Compound, Space group, System, Method, Remark, Result
wurtzite GaN, P63mc, "Ge on Ga's site next to interstitial F, in its lowest form at each charge", DFT-HSE06, the pair may not be bound; not checked against measurements, transition level above the valence band top at a hydrostatic volume change of -1.5% (+2/0) 0.170 eV; transition level above the valence band top at a hydrostatic volume change of +1.5% (+2/0) 0.263 eV; transition level above the valence band top at -2% biaxial strain in the (001) plane (+2/0) 0.204 eV; transition level above the valence band top at +2% biaxial strain in the (001) plane (+2/0) 0.112 eV; transition level above the valence band top at -1% strain under uniaxial stress along [100] in the most favourable orientation (+2/0) 0.182 eV; transition level above the valence band top at +1% strain under uniaxial stress along [100] in the most favourable orientation (+2/0) 0.191 eV
zincblende Si₀.₅Ge₀.₅, -, "F interstitial defect, an ordered alloy, in its lowest form at each charge", DFT-HSE06, the same atoms are lower as another defect; not checked against measurements, transition level above the valence band top at a hydrostatic volume change of -1.5% (+1/-1) 0.353 eV; transition level above the valence band top at a hydrostatic volume change of +1.5% (+1/-1) 0.433 eV; transition level above the valence band top at -2% biaxial strain in the (001) plane in the most favourable orientation (+1/-1) 0.231 eV; transition level above the valence band top at +2% biaxial strain in the (001) plane in the most favourable orientation (+1/-1) 0.292 eV; transition level above the valence band top at -1% strain under uniaxial stress along [110] in the most favourable orientation (+1/-1) 0.323 eV; transition level above the valence band top at +1% strain under uniaxial stress along [110] in the most favourable orientation (+1/-1) 0.387 eV
alpha-quartz SiO₂, "P3₂21, trigonal", "Cu substituting for Si, in its lowest form at each charge", DFT-HSE06, the supercell may bias an open shell's anisotropy; not checked against measurements, transition level above the valence band top at a hydrostatic volume change of -1.5% (0/-1) 1.927 eV; transition level above the valence band top at a hydrostatic volume change of +1.5% (0/-1) 1.880 eV; transition level above the valence band top at -2% biaxial strain in the (001) plane (0/-1) 1.995 eV; transition level above the valence band top at +2% biaxial strain in the (001) plane (0/-1) 1.800 eV; transition level above the valence band top at -1% strain under uniaxial stress along [100] in the most favourable orientation (0/-1) 1.914 eV; transition level above the valence band top at +1% strain under uniaxial stress along [100] in the most favourable orientation (0/-1) 1.860 eV
Al1 N1, -, "Li substituting for Al complexed with Ti substituting for Al, in its lowest form at each charge", DFT-HSE06, its two charges lie on unlike sites or axes; not checked against measurements, transition level above the valence band top at a hydrostatic volume change of -1.5% (0/-1) 1.305 eV; transition level above the valence band top at a hydrostatic volume change of +1.5% (0/-1) 1.336 eV; transition level above the valence band top at -2% biaxial strain in the (001) plane (0/-1) 1.433 eV; transition level above the valence band top at +2% biaxial strain in the (001) plane (0/-1) 1.174 eV; transition level above the valence band top at -1% strain under uniaxial stress along [100] in the most favourable orientation (0/-1) 1.342 eV; transition level above the valence band top at +1% strain under uniaxial stress along [100] in the most favourable orientation (0/-1) 1.283 eV
beta-Si3N4, P63/m, "Pb on Si's site, in its lowest form at each charge", DFT-HSE06, not checked against measurements, transition level above the valence band top at a hydrostatic volume change of -1.5% (0/-2) 3.172 eV; transition level above the valence band top at a hydrostatic volume change of +1.5% (0/-2) 3.238 eV; transition level above the valence band top at -2% biaxial strain in the (001) plane (0/-2) 3.232 eV; transition level above the valence band top at +2% biaxial strain in the (001) plane (0/-2) 3.130 eV; transition level above the valence band top at -1% strain under uniaxial stress along [100] in the most favourable orientation (0/-2) 3.157 eV; transition level above the valence band top at +1% strain under uniaxial stress along [100] in the most favourable orientation (0/-2) 3.135 eV
m-HfO₂, -, "W substituting for Hf, in its lowest form at each charge", DFT-HSE06, the supercell may bias an open shell's anisotropy; not checked against measurements, transition level above the valence band top at a hydrostatic volume change of -1.5% (+1/0) 3.509 eV; transition level above the valence band top at a hydrostatic volume change of +1.5% (+1/0) 3.443 eV; transition level above the valence band top at -2% biaxial strain in the (001) plane (+1/0) 3.663 eV; transition level above the valence band top at +2% biaxial strain in the (001) plane (+1/0) 3.336 eV; transition level above the valence band top at -1% strain under uniaxial stress along [100] (+1/0) 3.524 eV; transition level above the valence band top at +1% strain under uniaxial stress along [100] (+1/0) 3.412 eV
Ga1 In1 O4 Zn1, "P2/m, monoclinic", "Ag substituting for Ga, with its cations ordered, in its lowest form at each charge", DFT-HSE06, the supercell may bias an open shell's anisotropy; not checked against measurements, transition level above the valence band top at a hydrostatic volume change of -1.5% (+1/0) 0.282 eV; transition level above the valence band top at a hydrostatic volume change of +1.5% (+1/0) 0.359 eV; transition level above the valence band top at -2% biaxial strain in the (001) plane (+1/0) 0.547 eV; transition level above the valence band top at +2% biaxial strain in the (001) plane (+1/0) 0.143 eV; transition level above the valence band top at -1% strain under uniaxial stress along [100] (+1/0) 0.378 eV; transition level above the valence band top at +1% strain under uniaxial stress along [100] (+1/0) 0.259 eV
Al1 As1, -, "aluminum–arsenic divacancy, in its lowest form at each charge", DFT-HSE06, not checked against measurements, transition level above the valence band top at a hydrostatic volume change of -1.5% (+1/0) 0.542 eV; transition level above the valence band top at a hydrostatic volume change of +1.5% (+1/0) 0.591 eV; transition level above the valence band top at +2% biaxial strain in the (001) plane in the most favourable orientation (+1/0) 0.529 eV; transition level above the valence band top at -1% strain under uniaxial stress along [110] in the most favourable orientation (+1/0) 0.505 eV; transition level above the valence band top at +1% strain under uniaxial stress along [110] in the most favourable orientation (+1/0) 0.565 eV
monoclinic ZrO₂, -, "C substituting for O complexed with an O vacancy defect, in its lowest form at each charge", DFT-HSE06, the supercell may bias an open shell's anisotropy; its two charges lie on unlike sites or axes; not checked against measurements, transition level above the valence band top at a hydrostatic volume change of -1.5% (-1/-2) 4.773 eV; transition level above the valence band top at a hydrostatic volume change of +1.5% (-1/-2) 4.719 eV; transition level above the valence band top at -2% biaxial strain in the (001) plane (-1/-2) 4.897 eV; transition level above the valence band top at +2% biaxial strain in the (001) plane (-1/-2) 4.643 eV; transition level above the valence band top at -1% strain under uniaxial stress along [100] (-1/-2) 4.802 eV; transition level above the valence band top at +1% strain under uniaxial stress along [100] (-1/-2) 4.686 eV
4H-SiC, P63mc, "B on C's site next to a vacancy of C, in its lowest form at each charge", DFT-HSE06, not checked against measurements, transition level above the valence band top at a hydrostatic volume change of -1.5% (0/-1) 1.997 eV; transition level above the valence band top at a hydrostatic volume change of +1.5% (0/-1) 2.028 eV; transition level above the valence band top at -2% biaxial strain in the (001) plane (0/-1) 1.970 eV; transition level above the valence band top at +2% biaxial strain in the (001) plane (0/-1) 1.967 eV; transition level above the valence band top at -1% strain under uniaxial stress along [100] in the most favourable orientation (0/-1) 1.876 eV; transition level above the valence band top at +1% strain under uniaxial stress along [100] in the most favourable orientation (0/-1) 1.945 eV
monoclinic Ga₂O₃, -, "C substituting for O complexed with F substituting for O, in its lowest form at each charge", DFT-HSE06, its two charges lie on unlike sites or axes; not checked against measurements, transition level above the valence band top at a hydrostatic volume change of -1.5% (+1/-1) 3.176 eV; transition level above the valence band top at a hydrostatic volume change of +1.5% (+1/-1) 3.094 eV; transition level above the valence band top at -2% biaxial strain in the (001) plane (+1/-1) 3.077 eV; transition level above the valence band top at +2% biaxial strain in the (001) plane (+1/-1) 3.090 eV; transition level above the valence band top at -1% strain under uniaxial stress along [100] (+1/-1) 3.123 eV; transition level above the valence band top at +1% strain under uniaxial stress along [100] (+1/-1) 3.143 eV
HfZrO4, Pc, "Ti on Hf's site next to interstitial H, an ordered alloy, in its lowest form at each charge", DFT-HSE06, the supercell may bias an open shell's anisotropy; not checked against measurements, transition level above the valence band top at a hydrostatic volume change of -1.5% (0/-2) 4.300 eV; transition level above the valence band top at a hydrostatic volume change of +1.5% (0/-2) 4.241 eV; transition level above the valence band top at -2% biaxial strain in the (001) plane (0/-2) 4.280 eV; transition level above the valence band top at +2% biaxial strain in the (001) plane (0/-2) 4.245 eV; transition level above the valence band top at -1% strain under uniaxial stress along [100] (0/-2) 4.236 eV; transition level above the valence band top at +1% strain under uniaxial stress along [100] (0/-2) 4.293 eV
Si, -, "As–vacancy pair (E center), in its lowest form at each charge", DFT-HSE06, -, transition level above the valence band top at a hydrostatic volume change of -1.5% (+1/0) 0.164 eV; transition level above the valence band top at a hydrostatic volume change of +1.5% (+1/0) 0.234 eV; transition level above the valence band top at -2% biaxial strain in the (001) plane in the most favourable orientation (+1/0) 0.063 eV; transition level above the valence band top at +2% biaxial strain in the (001) plane in the most favourable orientation (+1/0) 0.072 eV; transition level above the valence band top at -1% strain under uniaxial stress along [110] in the most favourable orientation (+1/0) 0.083 eV; transition level above the valence band top at +1% strain under uniaxial stress along [110] in the most favourable orientation (+1/0) 0.174 eV
In1 P1, -, "native P interstitial, in its lowest form at each charge", DFT-HSE06, -, transition level above the valence band top at a hydrostatic volume change of -1.5% (+1/0) 1.005 eV; transition level above the valence band top at a hydrostatic volume change of +1.5% (+1/0) 0.998 eV; transition level above the valence band top at -1% strain under uniaxial stress along [110] in the most favourable orientation (+1/0) 1.000 eV; transition level above the valence band top at +1% strain under uniaxial stress along [110] in the most favourable orientation (+1/0) 0.970 eV
alpha-Al₂O₃, -, "As substituting for O, in its lowest form at each charge", DFT-HSE06, the supercell may bias an open shell's anisotropy; not checked against measurements, transition level above the valence band top at a hydrostatic volume change of -1.5% (0/-1) 4.737 eV; transition level above the valence band top at a hydrostatic volume change of +1.5% (0/-1) 4.589 eV; transition level above the valence band top at -2% biaxial strain in the (001) plane (0/-1) 4.760 eV; transition level above the valence band top at +2% biaxial strain in the (001) plane (0/-1) 4.374 eV; transition level above the valence band top at -1% strain under uniaxial stress along [100] in the most favourable orientation (0/-1) 4.672 eV; transition level above the valence band top at +1% strain under uniaxial stress along [100] in the most favourable orientation (0/-1) 4.624 eV
hafnon (HfSiO₄), -, "P substituting for Si complexed with an O vacancy defect, in its lowest form at each charge", DFT-HSE06, not checked against measurements, transition level above the valence band top at a hydrostatic volume change of -1.5% (-1/-3) 5.961 eV; transition level above the valence band top at a hydrostatic volume change of +1.5% (-1/-3) 5.799 eV; transition level above the valence band top at -2% biaxial strain in the (001) plane (-1/-3) 6.037 eV; transition level above the valence band top at -1% strain under uniaxial stress along [100] in the most favourable orientation (-1/-3) 5.912 eV; transition level above the valence band top at +1% strain under uniaxial stress along [100] in the most favourable orientation (-1/-3) 5.822 eV
C, Fd-3m, "Cl on C's site, in its lowest form at each charge", DFT-HSE06, the spin is unsure, transition level above the valence band top at a hydrostatic volume change of -1.5% (0/-1) 4.000 eV; transition level above the valence band top at a hydrostatic volume change of +1.5% (0/-1) 3.965 eV; transition level above the valence band top at -2% biaxial strain in the (001) plane in the most favourable orientation (0/-1) 3.778 eV; transition level above the valence band top at +2% biaxial strain in the (001) plane in the most favourable orientation (0/-1) 3.487 eV; transition level above the valence band top at -1% strain under uniaxial stress along [110] in the most favourable orientation (0/-1) 3.857 eV; transition level above the valence band top at +1% strain under uniaxial stress along [110] in the most favourable orientation (0/-1) 3.729 eV
MgO, Fm-3m, "B on Mg's site next to a vacancy of Mg, in its lowest form at each charge", DFT-HSE06, the supercell may bias an open shell's anisotropy; not checked against measurements, transition level above the valence band top at a hydrostatic volume change of -1.5% (+1/0) 0.489 eV; transition level above the valence band top at a hydrostatic volume change of +1.5% (+1/0) 0.608 eV; transition level above the valence band top at -2% biaxial strain in the (001) plane in the most favourable orientation (+1/0) 0.432 eV; transition level above the valence band top at -1% strain under uniaxial stress along [110] in the most favourable orientation (+1/0) 0.497 eV; transition level above the valence band top at +1% strain under uniaxial stress along [110] in the most favourable orientation (+1/0) 0.549 eV
cubic In₂O₃, -, "F substituting for O complexed with N substituting for O, in its lowest form at each charge", DFT-HSE06, the pair may not be bound; the supercell may bias an open shell's anisotropy; its two charges lie on unlike sites or axes; not checked against measurements, transition level above the valence band top at a hydrostatic volume change of -1.5% (+2/+1) 1.308 eV; transition level above the valence band top at a hydrostatic volume change of +1.5% (+2/+1) 1.328 eV; transition level above the valence band top at +1% strain under uniaxial stress along [110] in the most favourable orientation (+2/+1) 1.333 eV